Simulation summary

compound & space group & case & method & computed minimum direct energy gap [eV] \\
\hline
rhombohedral bismuth scandate & R3m & at 2.5 GPa & GGA-PBEsol & 3.262 \\